Computed values

With rev-vdW-DF2 on r2SCAN+rVV10 geometries, we obtain for a single Co adatom on freestanding graphene with one C vacancy, lattice expanded 4% in both in-plane directions (remark: the same calculation in r2SCAN+rVV10 missed its lab check) a binding energy at the most stable site, relative to the free atom (positive = bound) of 8.45 eV, an ETS (through-sheet penetration, free atom = 0) of -7.05 eV, an energy change from an adatom on the pristine sheet to the most stable site of -6.91 eV and an energy change from an adatom on the pristine sheet to the transition state for crossing the sheet of -5.51 eV.
With rev-vdW-DF2 on r2SCAN+rVV10 geometries, we obtain for one tantalum atom on free-standing monolayer 1H-WS2 with a vacancy of one tungsten and all its six sulfur neighbours (remark: the same calculation in r2SCAN+rVV10 missed its lab check; includes a lasting relaxation of the sheet; the empty opening is metastable) a binding energy at the most stable site, relative to the free atom (positive = bound) of 10.00 eV, an ETS (through-sheet penetration, free atom = 0) of -9.65 eV, an energy change from an adatom on the pristine sheet to the most stable site of -7.76 eV and an energy change from an adatom on the pristine sheet to the transition state for crossing the sheet of -7.41 eV.
Calculations on one Ir atom on a freestanding ML h-BN membrane with a tetra-vacancy (N site and its three nearest-neighbour sites empty) with r2SCAN+rVV10 (remark: this method missed its lab check) yield a binding energy at the most stable site, relative to the free atom (positive = bound) of 8.85 eV, a formation energy at the most stable site, referenced to bulk Ir of -1.26 eV and an energy change from an adatom on the pristine sheet to the most stable site of -7.78 eV.
Calculations on one Sr atom on free-standing monolayer h-BN with a divacancy with r2SCAN+rVV10 (remark: this method missed its lab check) yield a binding energy at the most stable site, relative to the free atom (positive = bound) of 6.45 eV, an ETS (through-sheet penetration, free atom = 0) of -2.70 eV, a formation energy at the most stable site, referenced to bulk Sr of -4.47 eV, an energy of the penetration transition state referenced to bulk Sr of -0.72 eV, an energy change from an adatom on the pristine sheet to the most stable site of -6.23 eV and an energy change from an adatom on the pristine sheet to the transition state for crossing the sheet of -2.47 eV.
Calculations on a single Au adatom on freestanding graphene with one C vacancy, lattice expanded 6% in both in-plane directions with HSE06+rVV10 on r2SCAN+rVV10 geometries (remark: the same calculation in r2SCAN+rVV10 missed its lab check) yield a binding energy at the most stable site, relative to the free atom (positive = bound) of 3.90 eV, an ETS (through-sheet penetration, free atom = 0) of -3.49 eV, an energy change from an adatom on the pristine sheet to the most stable site of -3.46 eV and an energy change from an adatom on the pristine sheet to the transition state for crossing the sheet of -3.05 eV.
Calculations on single Y atom on free-standing ML h-BN with an B-rich 5-7 tilt grain boundary (B-B bonds, misorientation 21.8°) with RPBE on r2SCAN+rVV10 geometries (remark: the same calculation in r2SCAN+rVV10 missed its lab check) yield a binding energy at the most stable site, relative to the free atom (positive = bound) of 1.16 eV, an ETS (through-sheet penetration, free atom = 0) of 2.75 eV, an energy change from an adatom on the pristine sheet to the most stable site of -1.22 eV and an energy change from an adatom on the pristine sheet to the transition state for crossing the sheet of 2.70 eV.
Calculations on isolated Ta atom on suspended pristine bilayer SiO2 (hexagonal) with RPBE on r2SCAN+rVV10 geometries (remark: the same calculation in r2SCAN+rVV10 missed its lab check) yield a binding energy at the most stable site, relative to the free atom (positive = bound) of 1.48 eV.
With RPBE on r2SCAN+rVV10 geometries, we obtain for a single In adatom on free-standing graphene with a divacancy whose reconstruction gives three five-membered and three seven-membered rings (remark: the same calculation in r2SCAN+rVV10 missed its lab check) a binding energy at the most stable site, relative to the free atom (positive = bound) of 1.63 eV, an ETS (through-sheet penetration, free atom = 0) of 5.94 eV, an energy change from an adatom on the pristine sheet to the most stable site of -1.26 eV and an energy change from an adatom on the pristine sheet to the transition state for crossing the sheet of 6.31 eV.